{"compound": "CdPb₄STe₄", "space_group": "R3m, No. 160", "system": "+2.4% [112̄0]/[11̄00] shear strain", "method": "DFT-PBEsol", "wavenumber of the lowest-lying optical phonon at the Brillouin zone centre (negative if imaginary) [cm^-1]": 32.22}